{"formula": "host-network oxygen near the interface of a-InGaZn₄O₇ covered by a-HfO₂", "case": "4.0 Å into the amorphous InGaZn4O7 from interface 1, total charge +1, reaction: O-H → H on another O, sought towards the channel's middle", "xc": "r2SCAN + harmonic transition-state theory", "remark": "one path at one site in one model; only H's modes are counted; no tunnelling; not checked against measurements", "forward-rate isotope ratio, H over D, at T = 125 °C": 3.3, "forward-rate isotope ratio, H over D, at T = 400 °C": 2.2, "H/D KIE for the reverse step at 125 °C": 3.5, "H/D KIE for the reverse step at 400 °C": 2.3}